First-principles data

a-InGaZnO (In:Ga:Zn = 1:3:6), Zn atom (bonded to 4 O; 3.54 Å from the defect) at an O vacancy (charge 0; the missing O was bonded to 4 Zn; nearest metals Zn at 1.6 Å, Zn at 1.8 Å, Zn at 1.9 Å, Zn at 2.6 Å and Ga at 3.5 Å)
functional: r2SCAN meta-GGA
remark: not checked against measurements; a learned potential made the glass; with the core hole its sign may differ
Zn 1s XPS binding energy shift (initial-state approximation) referenced to the mean of all Zn sites in the defect-free film: -0.41 eV
initial-state Zn 1s core-level binding energy shift relative to the same atom in the defect-free structure: 0.01 eV

reaction of aqueous HF2⁻ with SiH(NH2)2-H (H-rich nitride or polysilazane cluster) that breaks the Si-H bond, 3 additional explicit water molecules, 1 M etchant, associative mechanism
functional: ωB97M-V/SMD//B3LYP-D4
remark: this method missed its lab check
ΔG of the reactant complex vs. separated reactants (25 °C): 27.9 kJ mol⁻¹
Gibbs free energy of the first transition state (Si-F bond formation) relative to the separated reactants at 25 °C: 32.3 kJ mol⁻¹
Gibbs energy change from the separated reactants to the first intermediate (adduct) at 25 °C: -24.3 kJ mol⁻¹
TS2 free energy at 25 °C referenced to infinitely separated reactants (Si-O bond forming, 2 H transfers): 39.8 kJ mol⁻¹
ΔG of the second intermediate vs. separated reactants (adduct, 25 °C): -45.4 kJ mol⁻¹
ΔG(separated reactants → Si-H cleavage TS3) at 25 °C: 42.9 kJ mol⁻¹